{"formula": "Ba2BiTaO6", "sg": "R-3, no. 148", "case": "Pd on the Bi site (PdBi), on 1 of 4 sublattice sites", "xc": "DD-r²SCANH", "remark": "doubtful", "M_tot per cell [μB]": 1.001}
{"formula": "Gd3Cu3Sb4", "sg": "I-43d, no. 220", "case": "neutral Gd-site vacancy (VGd), 40-atom host supercell", "xc": "DFT-PBEsol", "remark": "doubtful", "M_tot per cell [μB]": 75.55, "largest local magnetic moment (spin contribution) [μB]": 6.936}
{"formula": "CsAgTeS3", "sg": "P2_1/c, no. 14", "case": "Sb on the S site (SbS) (site 3 of 3), on 1 of 12 sublattice sites", "xc": "DFT-PBEsol", "remark": "doubtful", "M_tot per cell [μB]": 0.127, "largest local magnetic moment (spin contribution) [μB]": 0.034}
{"formula": "Rb2NaCrCl6", "sg": "Fm-3m, no. 225", "case": "Ti on the Cr site (TiCr), on 1 of 4 sublattice sites", "xc": "DFT-r2SCAN", "M_tot per cell [μB]": 9.999, "largest local magnetic moment (spin contribution) [μB]": 2.955}
{"formula": "Ti3Cr2C2N3", "sg": "R-3m", "case": "neutral N vacancy (next to 3 Cr and 3 Ti), 40-atom cell", "xc": "DFT-HSE06", "M_tot per cell [μB]": 19, "largest local magnetic moment (spin contribution) [μB]": 2.509}
{"formula": "HgRhF6", "sg": "R-3, no. 148", "case": "neutral interstitial Hg (Hg_i), 32-atom host supercell", "xc": "AK13", "M_tot per cell [μB]": 1.999, "largest local magnetic moment (spin contribution) [μB]": 0.438}
{"formula": "Sn2Ge9Si", "sg": "P3m1, no. 156", "case": "Ga on the Ge site (GaGe) (site 7 of 9), on 1 of 36 sublattice sites", "xc": "OFR2", "remark": "doubtful", "M_tot per cell [μB]": 0.460, "largest local magnetic moment (spin contribution) [μB]": 0.022}
{"formula": "MgZnS2", "sg": "P-4m2", "case": "In substituting for Zn, 1 in 8", "xc": "LMBJ", "M_tot per cell [μB]": 1, "largest local magnetic moment (spin contribution) [μB]": 0.351}
{"formula": "BaFeS2O8", "sg": "P-3", "case": "neutral Cu interstitial, 36-atom cell", "xc": "DFT-r2SCAN", "M_tot per cell [μB]": 11, "largest local magnetic moment (spin contribution) [μB]": 3.326}
{"formula": "Ta2Fe6B", "sg": "Fm-3m, no. 225", "case": "neutral Ta-on-Fe antisite defect (TaFe), 36-atom host supercell", "xc": "DFT-PBEsol", "remark": "doubtful", "M_tot per cell [μB]": 0.000}
{"formula": "β-beryllium oxide", "case": "Ru on the Be site (RuBe), on 1 of 16 sublattice sites", "xc": "WC", "M_tot per cell [μB]": 2, "largest local magnetic moment (spin contribution) [μB]": 1.405}
{"formula": "TlCuMnSe2", "sg": "I-4m2", "case": "neutral Se vacancy, 25-atom cell", "xc": "DFT-PBEsol", "remark": "not the ground state; doubtful: the moment doesn't fit the electron count, so bands are partly filled on this k-mesh", "M_tot per cell [μB]": 23.15, "largest local magnetic moment (spin contribution) [μB]": 3.985}
{"formula": "magnesium aluminate spinel", "case": "Pd on the Al site (PdAl), on 1 of 16 sublattice sites", "xc": "DFT-PBEsol", "M_tot per cell [μB]": 1, "largest local magnetic moment (spin contribution) [μB]": 0.528}
{"formula": "zinc-blende beryllium selenide", "sg": "F-43m, no. 216", "case": "Bi on the Be site (BiBe), on 1 of 27 sublattice sites", "xc": "DFT-PBEsol", "remark": "doubtful", "M_tot per cell [μB]": 0.249, "largest local magnetic moment (spin contribution) [μB]": 0.045}
{"formula": "Fr2ScAgCl6", "sg": "I4/mmm, no. 139", "case": "O on the Cl site (OCl), on 1 of 18 sublattice sites", "xc": "r²SCAN+D3(BJ)", "M_tot per cell [μB]": 1, "largest local magnetic moment (spin contribution) [μB]": 0.202}
{"formula": "CuH6N2Br", "sg": "C2/c, no. 15", "case": "Pb on the Cu site (PbCu), on 1 of 4 sublattice sites", "xc": "rVV10", "M_tot per cell [μB]": 1, "largest local magnetic moment (spin contribution) [μB]": 0.182}
{"formula": "CaPbTi2O6", "sg": "Amm2", "case": "neutral Ti interstitial, 40-atom cell", "xc": "OFR2", "remark": "doubtful", "M_tot per cell [μB]": 0.299, "largest local magnetic moment (spin contribution) [μB]": 0.604}
{"formula": "NiPbF6", "sg": "R-3, no. 148", "case": "Bi on the Pb site (BiPb), on 1 of 4 sublattice sites", "xc": "r²SCAN+rVV10", "M_tot per cell [μB]": 9, "largest local magnetic moment (spin contribution) [μB]": 1.863}
{"formula": "MoO3 (molybdenum trioxide)", "sg": "P1, no. 1", "case": "neutral O-site vacancy (VO) (site 12 of 12), 32-atom host supercell", "xc": "AM05", "M_tot per cell [μB]": 0.003, "largest local magnetic moment (spin contribution) [μB]": 0.001}
{"formula": "Ba2RuInO6", "sg": "Fm-3m, no. 225", "case": "Cd on the In site (CdIn), on 1 of 4 sublattice sites", "xc": "PBEsol+SOC", "remark": "not the ground state", "M_tot per cell [μB]": 10.94, "largest local magnetic moment (spin contribution) [μB]": 1.855, "magnitude of the largest atomic orbital magnetic moment [μB]": 0.101}
{"formula": "Rb2PdHg2Cl8", "sg": "C2/m, no. 12", "case": "Se on the Cl site (SeCl) (1-fold site), on 1 of 16 sublattice sites", "xc": "DFT-r2SCAN", "M_tot per cell [μB]": 1, "largest local magnetic moment (spin contribution) [μB]": 0.351}
{"formula": "SiO2", "sg": "P6322", "case": "Li substituting for Si, 1 in 12", "xc": "optB88-vdW", "M_tot per cell [μB]": 3, "largest local magnetic moment (spin contribution) [μB]": 0.583}
{"formula": "LaZnF5", "sg": "C2/c", "case": "neutral Cu interstitial, 28-atom cell", "xc": "r²SCAN+D3(BJ)", "M_tot per cell [μB]": 1, "largest local magnetic moment (spin contribution) [μB]": 0.274}
{"formula": "SnGe5Si8", "sg": "Cm, no. 8", "case": "neutral Ge-site vacancy (VGe) (next to 3 Ge and 1 Si), 42-atom host supercell", "xc": "SCAN", "remark": "doubtful: the moment doesn't fit the electron count, so bands are partly filled on this k-mesh", "M_tot per cell [μB]": 1.167, "largest local magnetic moment (spin contribution) [μB]": 0.190}
{"formula": "chalcopyrite AgAlSe2", "sg": "I-42d", "case": "Pb substituting for Al, 1 in 10", "xc": "r²SCAN+rVV10", "M_tot per cell [μB]": 0.998, "largest local magnetic moment (spin contribution) [μB]": 0.121}
{"formula": "RuSeTe", "sg": "P213", "case": "neutral Ru-on-Te antisite, 24-atom cell", "xc": "r²SCAN+rVV10", "M_tot per cell [μB]": 2, "largest local magnetic moment (spin contribution) [μB]": 1.237}
{"formula": "YBiO2I2", "sg": "P4mm", "case": "neutral I vacancy (next to 1 Bi, 8 I, 4 O and 4 Y), 24-atom cell", "xc": "rVV10", "remark": "doubtful: the moment doesn't fit the electron count, so bands are partly filled on this k-mesh", "M_tot per cell [μB]": 0.682, "largest local magnetic moment (spin contribution) [μB]": 0.017}
{"formula": "InAsO4 (indium arsenate)", "sg": "Cmcm, no. 63", "case": "neutral As-site vacancy (VAs), 36-atom host supercell", "xc": "DFT-PBEsol", "remark": "doubtful: the cell isn't fully relaxed", "M_tot per cell [μB]": 1, "largest local magnetic moment (spin contribution) [μB]": 0.273}
{"formula": "In2TeS", "case": "F on the S site (FS) in a sheet, on 1 of 9 sublattice sites", "xc": "DFT-PBEsol", "remark": "doubtful", "M_tot per cell [μB]": 0.500, "largest local magnetic moment (spin contribution) [μB]": 0.023}
{"formula": "CaCuAs", "sg": "P31m, no. 157", "case": "Co on the Cu site (CoCu), on 1 of 9 sublattice sites", "xc": "DFT-r2SCAN", "M_tot per cell [μB]": 2, "largest local magnetic moment (spin contribution) [μB]": 1.821}
{"formula": "rock-salt sodium chloride", "case": "neutral interstitial Cl (Cl_i), 32-atom host supercell", "xc": "DFT-PBEsol", "M_tot per cell [μB]": 1, "largest local magnetic moment (spin contribution) [μB]": 0.345}
{"formula": "BaCoTaO5", "sg": "C2/c, no. 15", "case": "neutral Ba-site vacancy (VBa), 32-atom host supercell", "xc": "DFT-r2SCAN", "M_tot per cell [μB]": 18, "largest local magnetic moment (spin contribution) [μB]": 3.040}